Formula & Symmetry & Method & Remark & Result \\
\hline
MnPt6Al & No. 123 & r²SCAN & - & size of the spin moment per manganese atom with spin-orbit interaction included 4.07 μB; size of the spin moment per platinum atom with spin-orbit interaction included 0.09 μB; total ms (with SOC) 4.48 μB per formula unit \\
AcO(NO3) & Pmmn & r2SCAN+SOC & - & VB spin splitting 0.00 meV; k-linear spin-splitting coefficient of the valence band 0.00 eV Å; spin splitting of the conduction band 0.00 meV; conduction-band spin-splitting constant α 0.00 eV Å \\
C10H10N6 & No. 2 & r2SCAN+rVV10 & - & modulus of elasticity in shear 5.0 GPa; Young's modulus 13.1 GPa; Poisson ratio 0.31; calculated density 1.45 g/cm³; bulk modulus B 10.2 GPa; A^U 3.0 \\
CuPt2Te4 & Cmmm & r2SCAN+rVV10 & - & calculated bandgap 0.00 eV \\
dhcp FeH & P63/mmc & r²SCAN & - & reflectivity at 450 nm 52 %; reflectivity at 550 nm 50 %; reflectivity at 633 nm 51 %; reflectivity at 650 nm 51 % \\
Ti3Nb3Sb2 & No. 25 & r²SCAN & - & magnetic moment per atom 0.00 μB/atom \\
Na3Fe(BO3)(PO4) & P21/m & r2SCAN+U & - & distance to the convex hull 26 meV per atom; calculated density 3.06 g/cm³ \\
V3O4F2 & No. 7 & r2SCAN+U & - & CBM effective mass 2.60 m₀ \\
Rb3AmV2O8 & No. 164 & r²SCAN & - & ΔHf -2.66 eV per atom \\
C2H6BaN8O4 & C2/c & HSE & - & calculated minimum direct band gap 5.20 eV; calculated energy gap including spin-orbit interaction 5.16 eV \\
Mg3Pt4Al & No. 123 & r²SCAN & - & density of states at the Fermi energy 0.27 per eV per atom \\
ScTiSnN & P63mc & r²SCAN & metallic, and in good metals electrons carry most of the heat & κe (Wiedemann–Franz, 300 K) 36 W/m-K; K/G 1.53; vl 6.46 km/s; speed of sound (transverse waves) 3.82 km/s; average elastic wave velocity vm 4.23 km/s; Debye temp. 504 K; minimum lattice thermal conductivity κ_min 1.3 W/m-K \\